According to PET-MAD-S 1.6 (machine-learned potential), hexagonal Hf3ZrNb4N8 in No. 187 has an incompressibility of 238 GPa. At the MACE-MPA-0 (machine-learned potential) level, orthorhombic CdZnSiO4 in No. 74 shows an incompressibility of 159 GPa.